According to PBEsol+DMFT, MnCo3Ga4 [P4/mmm] has a maximum PM-phase persistent d-shell moment of 2.374 μB and a largest instantaneous d-electron local moment of 2.857 μB.
At the PBEsol+DMFT level, germanium-site tin in MnIrCoGe [F$\bar{4}$3m] (25% Sn-doped) shows a maximum PM-phase persistent d-shell moment of 3.629 μB and a largest instantaneous d-electron local moment of 3.772 μB.
According to PBEsol+DMFT, indium-site aluminum in ZrNi$_4$In [F$\bar{4}$3m] (1 out of 4) has a maximum PM-phase persistent d-shell moment of 0.086 μB and a largest instantaneous d-electron local moment of 1.022 μB.
At the PBEsol+DMFT level, the (100) face of Mo$_2$CoNi [I4/mmm] (5.5 Å thin film) shows a maximum PM-phase persistent d-shell moment of 0.668 μB, a largest instantaneous d-electron local moment of 1.875 μB and a m*/m$_{band}$ of 1.648.
According to PBEsol+DMFT, platinum-site iron (site 1 of 2) in CoPt$_3$Ni$_4$ [P4/mmm] (16.7% Fe-doped) has a maximum PM-phase persistent d-shell moment of 2.743 μB and a largest instantaneous d-electron local moment of 2.920 μB.
According to PBEsol+DMFT, ZrNbTi$_6$Si$_8$ [P2/m] has a maximum PM-phase persistent d-shell moment of 0.132 μB and a largest instantaneous d-electron local moment of 1.704 μB.
At the PBEsol+DMFT level, ZnVO$_3$ [Pnma] shows a maximum PM-phase persistent d-shell moment of 0.845 μB, a largest instantaneous d-electron local moment of 1.568 μB and a m*/m$_{band}$ of 3.404.
At the PBEsol+DMFT level, a neutral titanium vacancy in TiIrAl$_3$ [Pm$\bar{3}$m] (cell size N$_{atoms}$ = 30) shows a maximum PM-phase persistent d-shell moment of 0.449 μB and a largest instantaneous d-electron local moment of 1.716 μB.
According to PBEsol+DMFT, Pd$_2$AgAuSb$_8$ [I4/mmm] has a maximum PM-phase persistent d-shell moment of 0.022 μB, a largest instantaneous d-electron local moment of 0.734 μB and a m*/m$_{band}$ of 1.005.
According to PBEsol+DMFT, aluminum-site ruthenium in Co$_2$AlSi$_2$ [P$\bar{3}$m1] (1 out of 6) has a maximum PM-phase persistent d-shell moment of 0.943 μB and a largest instantaneous d-electron local moment of 1.709 μB.
At the PBEsol+DMFT level, TiRhCoIn [I-4m2] shows a maximum PM-phase persistent d-shell moment of 0.736 μB and a largest instantaneous d-electron local moment of 1.564 μB.
At the PBEsol+DMFT level, the (10$\bar{1}$0) face of BaMnP$_2$Se$_8$ [P$\bar{3}$] (15.8 Å thin film) shows a maximum PM-phase persistent d-shell moment of 3.558 μB and a largest instantaneous d-electron local moment of 3.755 μB.